BEEF-vdW run on antiperovskite Mn3PtN (Pm-3m) (remark: not the ground state) finished: formation energy = -0.3 eV atom⁻¹
PET-OMAD-S (machine-learned potential) run on ordered ZrIn0.5Al0.5 (Cmmm, orthorhombic) finished: formation energy = -0.4 eV atom⁻¹
DFT (r2SCAN) run on ScV3O6 (R3) finished: formation energy = -2.9 eV atom⁻¹
optB86b-vdW run on Re2GaC (R3m) finished: formation energy = 0.3 eV atom⁻¹
PET-OMAD-S (machine-learned potential) run on ordered Mg0.2Cd0.4Hg0.4Te (Imm2, orthorhombic) finished: formation energy = -0.4 eV atom⁻¹
MS-PBEl run on HfTiLi (P4/nmm, tetragonal) finished: formation energy = 0.2 eV atom⁻¹
SevenNet-0 (machine-learned potential) run on HfScCoNi (Amm2, orthorhombic) finished: formation energy = -0.4 eV atom⁻¹
RPA@r2SCAN run on Na3GaP2O8 (C2/m) finished: formation energy = -2.4 eV atom⁻¹
RPA@r2SCAN run on dimolybdenum nitride (Mo2N) (P-31m, trigonal) finished: formation energy = -0.3 eV atom⁻¹; vs measured: Mo2N (phase not stated): formation enthalpy = -19.5 kcal/mol (298.15 K, combustion calorimetry)
hybrid DFT (HSE06) run on Ag3PdCu2Sn2 (Amm2) finished: formation energy = -0.1 eV atom⁻¹
MS-B86bl run on Ca2Si3 (C2/m, monoclinic) (remark: doubtful: it includes the strain energy of another functional's geometry) finished: formation energy = 0.0 eV atom⁻¹
DFT (r2SCAN) run on Cd2HgZnS4 (Pmm2) finished: formation energy = -0.7 eV atom⁻¹
PET-OMAD-S (machine-learned potential) run on sodium auride (NaAu) (Cmcm, orthorhombic) finished: formation energy = -0.2 eV atom⁻¹
DFT (PBEsol) run on CaWSe4 (I41/a, tetragonal) finished: formation energy = -0.6 eV atom⁻¹
hybrid DFT (HSE06) run on Zr3Ti3Ge2Si (P-62m, hexagonal) finished: formation energy = -0.9 eV atom⁻¹
DFT (r2SCAN) run on NaLa2TaO6 (R3, rhombohedral) finished: formation energy = -3.3 eV atom⁻¹